DFT results

rhombohedral CdCl2 in R-3m, rhombohedral, +3% shear strain between [1-100] and [0001] | r2SCAN+D3(BJ) | E_strained − E_unstrained: 0.499 meV per atom | shear stress: 0.199 GPa
orthorhombic FePtNi6 in Cmcm, orthorhombic, +1.5% biaxial strain in the (010) plane, other dimensions held | EAM (force field) | E_strained − E_unstrained: 6.566 meV per atom | mean biaxial stress (tension positive): 6.041 GPa
8H-ZnS in P63mc, +0.75% uniaxial strain along [0001] | SevenNet-0 (machine-learned potential) | E_strained − E_unstrained: 0.368 meV per atom | uniaxial stress σ (positive in tension): 0.780 GPa
WMoS2Se2 in P-6m2, +1.5% biaxial strain in the (0001) plane | GFN1-xTB (tight binding) (remark: doubtful: it relaxed to a cell whose proportions differ from the given one's by over 8%) | E_strained − E_unstrained: 4.816 meV per atom | mean biaxial stress (tension positive): 2.761 GPa
monoclinic ordered Sn0.4Si0.6 in C2/m, monoclinic, +3.6% shear strain between [001] and [010] | r2SCAN | E_strained − E_unstrained: 5.609 meV per atom | shear stress: 1.970 GPa
tetragonal perovskite BaTiO3, +2.4% biaxial strain in the (110) plane | r2SCAN | E_strained − E_unstrained: 12.02 meV per atom | mean biaxial stress (tension positive): 5.907 GPa
hexagonal Zn2InGaO5 in P63/mmc, hexagonal, +1.5% biaxial strain in the (0001) plane | PBEsol | E_strained − E_unstrained: 3.995 meV per atom | mean biaxial stress (tension positive): 3.624 GPa
2H-MoTe2 in P63/mmc, hexagonal, +4.5% biaxial strain in the (0001) plane, other dimensions held | LDA | E_strained − E_unstrained: 49.67 meV per atom | mean biaxial stress (tension positive): 6.536 GPa